Calculated properties

[r2SCAN] Al at Hf's lattice site in an m-HfO₂(001) stack between TiN(111) electrodes, N = 6.3×10¹³ cm⁻², m-HfO₂ site coordinated to 7 O, 7.5 Å from the electrode's outermost plane at interface 2 (remark: one site in one model; not checked against measurements): formation energy at the electrode's Fermi level, against fcc Al and hcp Hf = 1.76 eV
[r2SCAN] H interstitial in a TiN(001)/amorphous Ta₂O₅/TiN(001) stack containing 5.2 additional O per nm², embedded 3.3 Å in the electrode at interface 1, 8.6×10¹³ cm⁻² (remark: one site in one model; not checked against measurements): defect formation energy for electrons exchanged with the electrode Fermi level, with respect to H₂ molecules = 2.32 eV